Calculated properties

Q: What does RPA@PBEsol//r²SCAN+rVV10 give for CH3CH2SH(ads) on the clean (100) face of TiN (intact molecule, surface coverage 0.86 nm^-2) (remark: not checked against measurements)?
A: The adsorption energy (negative if bound) is -0.66 eV.

Q: What does r²SCAN give for an O atom (bonded to 1 In, 1 Ga and 1 Zn; 2.91 Å from the defect) at an O vacancy (charge 0; the missing O was bonded to 3 In; nearest metals In at 1.6 Å, In at 2.0 Å, In at 2.2 Å, Ga at 3.0 Å and Zn at 3.2 Å) in amorphous In-Ga-Zn-O (In:Ga:Zn = 4:2:3) (remark: such values missed their lab check; a learned potential made the glass; the sign means little, as η is near 1)?
A: The ¹⁷O quadrupolar coupling constant C_Q is -5.07 MHz and the η (EFG) is 0.94.

Q: What does unimolecular rate theory on PBE0-D3(BJ) give for gaseous MoO2 (10 Pa in 100 Pa of N2) (remark: the same calculation in ωB97M-V missed its lab check on main-group rates)?
A: The log10 of an upper bound on the total one-step unimolecular decomposition rate in s⁻¹ at 100 °C is -74.0, the log10 of an upper bound on the total one-step unimolecular decomposition rate in s⁻¹ at 200 °C is -56.3, the log10 of an upper bound on the total one-step unimolecular decomposition rate in s⁻¹ at 300 °C is -44.8 and the log10 of an upper bound on the total one-step unimolecular decomposition rate in s⁻¹ at 400 °C is -36.8.

Task: estimate the r²SCAN + T-matrix and Boltzmann transport result for substitutional chlorine in diamond (C) (q = +1, n_def = 1 × 10²⁰ cm⁻³, no scattering by free carriers) (remark: this method missed its lab check on dopants that give free carriers).
Answer: average phonon-defect relaxation rate 1/τ at 4 THz, force-constant change only 1.5 ns⁻¹, average phonon-defect relaxation rate 1/τ at 6 THz, force-constant change only 9.8 ns⁻¹, average phonon-defect relaxation rate 1/τ at 8 THz, force-constant change only 47 ns⁻¹, average phonon-defect relaxation rate 1/τ at 12 THz, force-constant change only 280 ns⁻¹, average phonon-defect relaxation rate 1/τ at 16 THz, force-constant change only 170 ns⁻¹ and average phonon-defect relaxation rate 1/τ at 24 THz, force-constant change only 110 ns⁻¹

Q: What does RPBE ΔSCF on r²SCAN+rVV10 geometries give for a C atom (in C3H9AlN; bonded to 3 H and N; one of 3 alike) of reacted AlH3(NMe3) (split into C3H11AlN (on O and Ru) and H (on Ru)) on (2×2)-O/Ru(0001) (0.25 ML, hcp hollow) (areal coverage of 0.99 per square nanometer) (remark: its lab check passed, but had no case like this; other products may be lower; the hole is probably overscreened in this small cell)?
A: The BE(C 1s) relative to the Fermi edge with single-line experimental calibration is 287.21 eV.

Q: What does r²SCAN on r²SCAN+rVV10 geometries give for a surface Zr atom (bonded to 6 O and H, and to Si of the adsorbate; 1.3 Å below the adsorbate-free surface's top heavy atom) beside reacted Si2H6 (split into SiH3 (on O) and SiH3 (on Zr)) on pristine (-111) facet of m-ZrO2 (areal coverage of 0.75 per square nanometer) (remark: other products may be lower; less sure, as electrons probably drifted into a level that the hole pulls down)?
A: The net Bader charge of the core-ionized zirconium atom, core-hole charge included is 2.61 e.

Q: What does r²SCAN+rVV10 give for Mo_4 cluster adsorbed on a freestanding MoS2 monolayer with a top-side S vacancy concentration of 1/16 (lowest-energy flat-lying configuration) (remark: the flat form isn't level)?
A: The shortest Mo-Mo bond length in the cluster is 2.15 Å, the shortest distance to a surface S atom is 2.38 Å, the overall charge state of the cluster from Bader charge analysis is 1.37 e, the net Hirshfeld spin moment of the cluster is 0.0 Bohr magnetons and the adhesion energy from a single-point free-cluster reference at the supported geometry (positive if bound) is 6.96 eV.

Q: What does ωB97X-D3(BJ) give for the TS for gas-phase activation of HCl by Rh(CH2CHCH2)(CO)2 via oxidative addition to form RhH(CH2CHCH2)Cl(CO)2 (on the singlet potential energy surface)?
A: The imaginary frequency ν‡ (absolute value) is 687 1/cm and the sum of Hirshfeld atomic charges Σq over the fragment from reactant 1 is 0.24 e.